DFT results

Task: estimate the vdW-DF2 result for the (010) surface of Na2UO3 [C2/m] (15.3 Å film).
Answer: magnetization M 0.3 μ_B/atom

Q: What does DFT-HSE06 give for a (010) slab of SnZnO$_2$ [Pm, monoclinic] (11.9 Å film)?
A: The calculated lowest direct band-gap energy E$_{dir}$ is 2.111 eV.